DFT results

Q: What does GGA-PBE give for the point defect Pd_{Cu} in CoCuSi4 in R-3m (substitution level 1/4)?
A: The substitutional energy is -1.07 eV.

Task: estimate the r²SCAN result for the point defect B_{C} (next to 1 Si) in Pt2Si3C3Sn2 in P3m1 (substitution level 1/12).
Answer: substitutional energy 0.64 eV